Calculations on Sb2RuCoO6 (space group P4mm) (at 4 GPa) with r2SCAN yield a computed band gap of 0.00 eV. With revPBE, we obtain for an atomically thin sheet of ordered MoS1.5Se0.5 (both in-plane lattice constants changed by -1%) a computed band gap of 1.80 eV.